First-principles data

[PBEsol] platinum (Pt) (#225), type A step (close-packed edge, {100}-type riser) between (111) terraces, no reconstruction, monolayer-high, from the (223) vicinal surface with 11.2 Å wide terraces: lowering of the step energy by relaxation (per period) = 220 meV, number of missing neighbours per period (within 3.32 Å, beyond the terraces') = 2, step period = 2.77 Å, step height = 2.26 Å